Simulation summary

In4TeSeS2 (P3m1), Bi substituting for Te, 1 in 4 by DFT (LDA) (remark: doubtful: the moment doesn't fit the electron count, so bands are partly filled on this k-mesh) -> total spin moment per cell 0.667 Bohr magnetons, maximum atom-resolved spin moment 0.334 Bohr magnetons
VGe2Sb (R3m) by PET-MAD-S 1.6 (machine-learned potential) -> minimum optical phonon frequency ω_min at the Γ point (imaginary modes negative) 79.43 1/cm
thortveitite (Sc2Si2O7) (C2/m), Hf substituting for Sc, 1 in 6 by DFT-PBE -> length of lattice vector a 6.587 Å, lattice parameter b 8.614 Å, lattice parameter c 4.753 Å, doped-site bond distance d_avg, averaged over the 6 nearest neighbours 2.102 Å, volumetric strain based on volume per atom 1.196 %
NiPtGeSi (110) (P4mm), 9.5 Å thin film by DFT-PBEsol -> work function 4.90 eV
Cd3Pd (111) (Pm-3m), 4.8 Å thin film by vdW-DF-cx (remark: doubtful) -> work function 4.14 eV
cubic SnBaO3 (Pm-3m), potassium dopant on a barium site (K_Ba), 25% K-doped by PBEsol0 -> calculated energy gap between occupied and unoccupied states 0.000 eV
GeTiO4 (P-421m) by MACE-MPA-0 (machine-learned potential) -> ΔHf -2.45 eV/atom
GaCu3 (P63/mmc), neutral interstitial hydrogen atom (H_i), 24-atom supercell, Ga-rich conditions by DFT (r2SCAN) (remark: doubtful: it includes the strain energy of another functional's geometry) -> formation energy E_f 0.80 eV